Calculated properties

| formula | symmetry | system | functional | remark | result |
|---|---|---|---|---|---|
| (001) MgO/BeO superlattice in the rock-salt structure | - | layer thicknesses of 3 and 1 cation planes, no external stress, P21 phase, pseudocubic a ≤ b | PBEsol | not checked against measurements; functionals give different space groups | avg. Mg polar shift ∥ a 0.000 angstrom; mean Mg polar displacement ⟨u_b⟩ 0.080 angstrom; c component of the average Mg polar displacement 0.000 angstrom; P_ion (formal charges) 27.4 μC/cm² |
| post-reaction complex for the gas-phase ligand metathesis AlCl3 + Al(C2H5)3 → Al(C2H5)Cl2 + Al(C2H5)2Cl | - | 2S+1 = 1 | ωB97X-D3(BJ) | - | Al–Cl separation for the bond that undergoes scission in the reaction 2.27 angstrom; Al–Cl Mayer BO (bond cleaved in the reaction) 0.68; Al–C separation for the bond that undergoes scission in the reaction 4.10 angstrom; Al–C Mayer BO (bond cleaved in the reaction) 0.00; r(Al–C) for the bond made in the reaction 1.93 angstrom; bond order (Mayer) of the Al–C bond formed on going from reactants to products 1.11 |
| Ta(NtBu)(NEt2)3 adsorbed on W(110), with half a layer of O in threefold hollows (2×1) | - | 0.59 intact molecules per nm² | rev-vdW-DF2 | - | shortest Ta_ads–O_surf bond distance 2.35 angstrom |
| Σ13 (510)[001] symmetric tilt grain boundary in bcc Ta | - | - | PBEsol + Landauer transport | the same calculation in r2SCAN missed its lab check | ASR (area-specific resistance) 0.483 fΩ m²; average probability of electron reflection 46.7 %; Landauer conductance per unit area 0.9672 ×10¹⁵ S/m² |
| the reaction MoH2Cp2* → MoHCp2* + H* on Si-terminated tetragonal MoSi2(112) precovered with 15.7 Si per nm² | - | 1.65 nm² cell | harmonic transition-state theory on rev-vdW-DF2 | this method missed its lab check on clean surfaces' barriers; the surface itself rearranges; the layer rearranges into a lower form than its reference; an adsorbed state may be short-lived; the barrier may be far too high, as the path may not begin at the reactant's lowest pose; the search may have missed a lower arrangement of the layer; the layer is metastable; may be too fast, as any rise to the separated fragments isn't counted | log10(k_f/s⁻¹) at 200 °C -0.9; log10(k_f/s⁻¹) at 300 °C 1.5; log10(k_f/s⁻¹) at 400 °C 3.2 |
| gaseous CuF2 | - | name: copper difluoride | r²SCAN-D4//ωB97X-D3(BJ) | an electronic state is unsure | ionization energy without geometry relaxation 12.23 eV |
| bare (100) face of TiN | - | reaction [CH3O]* + Ru(EtCp)2 → EtCp* + [CH3O]Ru(EtCp) (Ru(EtCp)2 = bis(ethylcyclopentadienyl)ruthenium) at a full inhibitor layer of trimethoxy(phenyl)silane (bound by SiPh(OMe)3 → SiC8H11O2* + CH3O*; 1.1 per nm²), surface cell area 1.78 nm², p = 10 Pa | transition-state theory on optB88-vdW//r²SCAN+rVV10 | not checked against measurements; no saddle was found; the products lie above the transition state; with estimated vibrations | log10 of the net rate per site in s⁻¹ at 150 °C, for this reaction in the absence of competing ones -36.4; log10 of the net rate per site in s⁻¹ at 250 °C, for this reaction in the absence of competing ones -28.9; log10 of the net rate per site in s⁻¹ at 350 °C, for this reaction in the absence of competing ones -23.7 |
| amorphous InGaZnO4 generated with a cooling rate of 3 K/ps | - | O atom (bonded to 2 In and 1 Ga at 1.79 to 2.19 Å), no defects, quench #7 | r2SCAN | such values missed their lab check; a learned potential made the glass | ¹⁷O quadrupole coupling constant (C_Q) 4.84 MHz; asymmetry η_Q of the quadrupole coupling tensor 0.72 |
| H⁺ release from C2H3N3 forming C2H2N3⁻ in aqueous medium | - | ligand, in any protonation state: 1,2,3-triazole | LC-ωPBE-D3(BJ)/SMD//B3LYP-D4 with no outer waters and a literature proton hydration energy | the same calculation in ωB97M-V/SMD missed its lab check; the method's mean absolute error on like measurements is 3.8 log units | pKa value at 25 °C 15.3 |
| HfZrO4 | Pc | iron incorporated on the hafnium sublattice, polar orthorhombic phase, Hf and Zr in alternate (001) planes, charge 0, spin 3, about C1 symmetry, nucleus: Fe with 6 O at 2.03 to 2.09 Å, part of the defect and with the most spin | r²SCAN on HSE06 geometries | a lower, rearranged state exists | N↑ − N↓ in the atom's Voronoi cell 4.188 electrons |
| In2O3:Zr (Ia-3, [Zr] = 9.5×10²⁰ cm⁻³, 3.12% of In sites) | - | periodic neutral impurity centers of point group 2, first coordination shell of 6 O, pristine r2SCAN lattice vectors, non-SOC calculation | TASK on r²SCAN geometries | the same calculation in HSE06 missed its lab check; another form is close in energy, and other methods may prefer it | Burstein–Moss shift ΔE_BM (undoped host, rigid bands, same electron concentration) 1.128 eV; optical effective mass for the same electron doping modeled by a rigid Fermi-level shift in the undoped host 0.397 m_0; unscreened plasma frequency ħω_p (rigid-band model of the undoped host, same electron density) 1.82 eV |
| α-cristobalite SiO2(101) slab bearing 4.9 single silanols (≡Si-OH) per square nanometer of surface | - | band of the skeletal bend at C bonded to three C and N (mixed with the skeletal bend at Mo bonded to three N and O; rock of CH3 bonded to C; the 3rd highest in wavenumber of 3 such; 4 modes per cell) at the reacting site after the step O-H* + Mo(NtBu)2(NMe2)2 → O-Mo(NtBu)2(NMe2)* + HNMe2, cell covering 1.6 square nanometres | r²SCAN+rVV10 | not checked against measurements; the product may have lower forms; less sure, as it couples to atoms that were held | infrared intensity per cell for polarization perpendicular to the surface 7.0 km/mol |
| amorphous In-Zn-O with In:Zn = 2:1 | - | In atom (with a share of the trapped electrons; neighbours O at 2.14, 2.26, 2.27 and 2.40 Å; nearest metal In at 2.94 Å; 3.17 Å from the defect) at interstitial H (charge -1; as a hydroxyl; nearest metals In at 2.6 Å, Zn at 2.7 Å, In at 2.7 Å, In at 2.7 Å and Zn at 2.8 Å) | r²SCAN ΔSCF | not checked against measurements; a learned potential made the glass; it may ionize in a larger cell; metals trap two of the electrons, and in HSE06 such forms are almost never as stable as charge +1; without the cell's charged background, about 0.2 eV higher per unit of positive charge | In 3d core-level shift (CLS) from the mean In binding energy in the pristine film -0.50 eV |
| Al5W | P6322 | ideal stoichiometry | RPBE + transition-state theory with r²SCAN vibrations | the same calculation in r2SCAN missed its lab check on diffusion in compounds; a lower path may exist | local Arrhenius slope −k_B ∂ln D/∂(1/T) at 300 °C for net-transport, non-tracer D of Al along c 1.98 eV; lg D of Al parallel to c at 100 °C, mass-transport diffusivity rather than tracer diffusivity, D in cm² s⁻¹ -27.9; lg D of Al parallel to c at 300 °C, mass-transport diffusivity rather than tracer diffusivity, D in cm² s⁻¹ -18.5; lg D of Al parallel to c at 400 °C, mass-transport diffusivity rather than tracer diffusivity, D in cm² s⁻¹ -15.9 |
| CH3C(CH3)NH* on Mo(321) | - | - | detailed balance with unit sticking on RPBE//rev-vdW-DF2 | the same calculation in rev-vdW-DF2 missed its lab check on binding energies | log10 k_des (s⁻¹) at 200 °C 3.2; log10 k_des (s⁻¹) at 300 °C 5.7; log10 k_des (s⁻¹) at 400 °C 7.5 |
| amorphous In-Zn-O with In:Zn = 1:5 | - | O atom (neighbours Zn at 1.99 Å (which has 4 O), Zn at 2.06 Å (5 O), In at 2.10 Å (5 O), In at 2.19 Å (4 O); 3.26 Å from the defect) at an O vacancy (charge +1; the missing O was bonded to 2 In and 2 Zn; nearest metals In at 2.0 Å, Zn at 2.1 Å, In at 2.5 Å, Zn at 2.6 Å and Zn at 3.4 Å) | r2SCAN | a learned potential made the glass; it may ionize in a larger cell; this form is never the stable one in HSE06 | s-like net spin within the atom's PAW radius 0.009 electrons; p contribution to the atom's net spin in its projector augmented-wave (PAW) sphere 0.051 electrons |